Q: What does HSE06 + spin-orbit coupling give for mobile electrons in Na₂PdSe₂O₈ (space group P1̄, no. 2) (remark: The electrons are so heavy that they may hop rather than move in bands, which the calculation assumes)?
A: The 600 K Seebeck coefficient when doped to 1e+18 carriers per cubic centimeter is -782 uV/K, the 600 K Seebeck coefficient when doped to 1e+19 carriers per cubic centimeter is -584 uV/K, the 600 K Seebeck coefficient when doped to 1e+20 carriers per cubic centimeter is -385 uV/K and the 600 K Seebeck coefficient when doped to 1e+21 carriers per cubic centimeter is -185 uV/K.

Q: What does r²SCAN + spin-orbit coupling give for holes in Sc₂Sr₂BaO₆ (space group I4/mmm, no. 139)?
A: The 600 K Seebeck coefficient when doped to 1e+18 carriers per cubic centimeter is 691 uV/K, the 600 K Seebeck coefficient when doped to 1e+19 carriers per cubic centimeter is 493 uV/K, the 600 K Seebeck coefficient when doped to 1e+20 carriers per cubic centimeter is 299 uV/K and the 600 K Seebeck coefficient when doped to 1e+21 carriers per cubic centimeter is 127 uV/K.

Task: estimate the r²SCAN + spin-orbit coupling result for mobile electrons in Cu₂SiSe₃ (space group Cmc2₁, no. 36) (remark: The undoped crystal's own electrons and holes change the coefficient by 10 μV/K or more up to 10¹⁸ per cm³ at 900 K, and the second set's often at heavier doping and lower temperature too. Those values hang on the gap, and on giving electrons and holes the same relaxation time. r2SCAN usually makes a gap too narrow. HSE06 gives these bands a gap of 1.68 eV).
Answer: 600 K Seebeck coefficient when doped to 1e+18 carriers per cubic centimeter -496 uV/K, 600 K Seebeck coefficient when doped to 1e+19 carriers per cubic centimeter -318 uV/K, 600 K Seebeck coefficient when doped to 1e+20 carriers per cubic centimeter -191 uV/K and 600 K Seebeck coefficient when doped to 1e+21 carriers per cubic centimeter -74 uV/K

Task: estimate the HSE06 + spin-orbit coupling result for holes in IrSbAs (space group P21/c).
Answer: 600 K Seebeck coefficient when doped to 1e+18 carriers per cubic centimeter 632 uV/K, 600 K Seebeck coefficient when doped to 1e+19 carriers per cubic centimeter 434 uV/K, 600 K Seebeck coefficient when doped to 1e+20 carriers per cubic centimeter 244 uV/K and 600 K Seebeck coefficient when doped to 1e+21 carriers per cubic centimeter 98 uV/K

Task: estimate the HSE06 + spin-orbit coupling result for mobile electrons in GeSe₂ (germanium diselenide) (space group Ibam, no. 72).
Answer: 600 K Seebeck coefficient when doped to 1e+18 carriers per cubic centimeter -486 uV/K, 600 K Seebeck coefficient when doped to 1e+19 carriers per cubic centimeter -290 uV/K and 600 K Seebeck coefficient when doped to 1e+20 carriers per cubic centimeter -120 uV/K

Q: What does HSE06 + spin-orbit coupling give for holes in Ba2YTaO6 (space group Fm-3m)?
A: The 600 K Seebeck coefficient when doped to 1e+18 carriers per cubic centimeter is 816 uV/K, the 600 K Seebeck coefficient when doped to 1e+19 carriers per cubic centimeter is 618 uV/K, the 600 K Seebeck coefficient when doped to 1e+20 carriers per cubic centimeter is 419 uV/K and the 600 K Seebeck coefficient when doped to 1e+21 carriers per cubic centimeter is 223 uV/K.

Q: What does HSE06 + spin-orbit coupling give for holes in BiAl₂As (space group I4̄2d, no. 122)?
A: The 600 K Seebeck coefficient when doped to 1e+18 carriers per cubic centimeter is 542 uV/K, the 600 K Seebeck coefficient when doped to 1e+19 carriers per cubic centimeter is 348 uV/K, the 600 K Seebeck coefficient when doped to 1e+20 carriers per cubic centimeter is 177 uV/K and the 600 K Seebeck coefficient when doped to 1e+21 carriers per cubic centimeter is 62 uV/K.

Task: estimate the HSE06 + spin-orbit coupling result for holes in TaSnO₃ (space group C2, no. 5).
Answer: 600 K Seebeck coefficient when doped to 1e+18 carriers per cubic centimeter -62 uV/K, 600 K Seebeck coefficient when doped to 1e+19 carriers per cubic centimeter 21 uV/K, 600 K Seebeck coefficient when doped to 1e+20 carriers per cubic centimeter 102 uV/K and 600 K Seebeck coefficient when doped to 1e+21 carriers per cubic centimeter 48 uV/K